With r²SCAN with HSE06's shift, we obtain for amorphous Sb45Ge15Te27Se13 (remark: a learned potential made the glass) a refractive index at 1550 nm of 5.066.
With r²SCAN with HSE06's shift, we obtain for non-crystalline GeAsSeS (atomic ratio Ge:As:Se:S = 13:27:52:8) (remark: a learned potential made the glass) a refractive index at 1550 nm of 2.651.
Calculations on amorphous In18Sb10Te72 with r²SCAN with HSE06's shift (remark: a learned potential made the glass) yield a refractive index at 1550 nm of 4.437.
With r²SCAN with HSE06's shift, we obtain for non-crystalline AsTe (atomic ratio As:Te = 12:88) (remark: a learned potential made the glass) a refractive index at 1550 nm of 4.944.
Calculations on non-crystalline GeTeSe (atomic ratio Ge:Te:Se = 31:48:21) with r²SCAN with HSE06's shift (remark: a learned potential made the glass) yield a refractive index at 1550 nm of 3.721.
Calculations on non-crystalline GaSbTeSe (atomic ratio Ga:Sb:Te:Se = 15:33:44:8) with r²SCAN with HSE06's shift (remark: a learned potential made the glass) yield a refractive index at 1550 nm of 4.408.
Calculations on non-crystalline GeAsSe (atomic ratio Ge:As:Se = 38:7:55) with r²SCAN with HSE06's shift (remark: a learned potential made the glass) yield a refractive index at 1550 nm of 3.033.
Calculations on non-crystalline SbTe (atomic ratio Sb:Te = 39:61) with r²SCAN with HSE06's shift (remark: a learned potential made the glass) yield a refractive index at 1550 nm of 5.141.
Calculations on non-crystalline SbTe (atomic ratio Sb:Te = 23:77) with r²SCAN with HSE06's shift (remark: a learned potential made the glass) yield a refractive index at 1550 nm of 5.129.
With r²SCAN with HSE06's shift, we obtain for amorphous As29Se59Te12 (remark: a learned potential made the glass) a refractive index at 1550 nm of 3.027.
With r²SCAN with HSE06's shift, we obtain for amorphous Ge32Sb12In5Se51 (remark: a learned potential made the glass) a refractive index at 1550 nm of 3.477.
With r²SCAN with HSE06's shift, we obtain for non-crystalline GeTeSe (atomic ratio Ge:Te:Se = 35:49:16) (remark: a learned potential made the glass) a refractive index at 1550 nm of 3.856.